Computed values

BaCuS3 (P21/c, no. 14) / hybrid DFT (HSE06) / calculated band gap: 1.50 eV
PtC6N4H12Cl2 (P-1) / hybrid DFT (HSE06) / calculated direct gap Eg^dir: 4.44 eV / calculated E_gap with SO coupling: 4.29 eV
AsCdK (P4/nmm, no. 129) / an optimally tuned hybrid with spin-orbit coupling / calculated band gap: 0.83 eV
AlO4Ta (P2/c, no. 13) / r²SCAN+rVV10 / bulk modulus: 234 GPa